DFT-r2SCAN gives the MnCo2Ga3(100) surface in No. 123 (outermost layer a half layer of MnCo2, subsurface 3 Ga) a direction-averaged surface stress (tensile positive) of 0.6 N/m. DFT-r2SCAN gives the antifluorite Mg2C(110) surface (outermost layer Mg2C, subsurface Mg2C) a direction-averaged surface stress (tensile positive) of 1.1 N/m. r²SCAN+U gives the Na2Ni(SeO4)2·2H2O(001) surface in No. 2 (outermost layer O2H, subsurface H) a direction-averaged surface stress (tensile positive) of 0.5 N/m. r²SCAN+rVV10 predicts that the SrCa8Sb6(11-23) surface in No. 148 (outermost layer 3 Ca, subsurface 3 Sb) has a direction-averaged surface stress (tensile positive) of 0.7 N/m.